Calculated properties

Compound, Symmetry, Method, Mean Fermi velocity ⟨v_F⟩ [10⁵ m/s]
ScBN2, P4/mmm, SCAN, 4.601